Simulation summary

Q: What does DFT (r2SCAN) give for the (20-21) surface of Ta2C in P-31m?
A: The work function φ is 3.53 eV.

Task: estimate the DFT (r2SCAN) result for the (131) surface of Ti2CuSi4 in Cmcm.
Answer: work function φ 4.49 eV

Task: estimate the r2SCAN+rVV10 result for a (10-10)-oriented surface of Hf₃Se₂ in P6₃/mmc.
Answer: work function φ 4.14 eV

Q: What does DFT (r2SCAN) give for the (21-31) surface of Er2Fe3Al in R-3m?
A: The work function φ is 3.33 eV.

Task: estimate the r2SCAN+rVV10 result for a (001)-oriented surface of Nb₅Se₂ in I4/mmm.
Answer: work function φ 4.14 eV

Q: What does DFT (r2SCAN) give for a (100)-oriented surface of Sc₇Al₃ in Immm?
A: The work function φ is 3.64 eV.

Task: estimate the r2SCAN+rVV10 result for the (20-1) surface of Ag2Te2S in C2/m.
Answer: work function φ 5.12 eV

Task: estimate the DFT (r2SCAN) result for a (001)-oriented surface of T2-phase Ta₅GeB₂.
Answer: work function φ 4.57 eV

Q: What does DFT (r2SCAN) give for a (201)-oriented surface of Fe₂Ni₅ in C2/c?
A: The work function φ is 4.98 eV.

Q: What does DFT (r2SCAN) give for the (111) surface of Y2CoIn8 in P4/mmm?
A: The work function φ is 3.79 eV.

Task: estimate the DFT (r2SCAN) result for the (10-14) surface of Fe2Co3Ga in P-3m1.
Answer: work function φ 4.75 eV

Task: estimate the r2SCAN+rVV10 result for a (041)-oriented surface of CaIrSn₂ in Cmcm.
Answer: work function φ 3.77 eV

Task: estimate the DFT (r2SCAN) result for a (112)-oriented surface of Pd₄Cu₃Al₂ in I4/mmm.
Answer: work function φ 4.70 eV

Task: estimate the DFT (r2SCAN) result for the (010) surface of Zr3SiC in Cmcm.
Answer: work function φ 4.51 eV

Q: What does r2SCAN+D4 give for a (001)-oriented surface of Zr₃Te₂ in I4/mmm?
A: The work function φ is 4.17 eV.

Q: What does DFT (LDA) give for a (102)-oriented surface of Ti₂NbBi in P4₂/mmc?
A: The work function φ is 4.10 eV.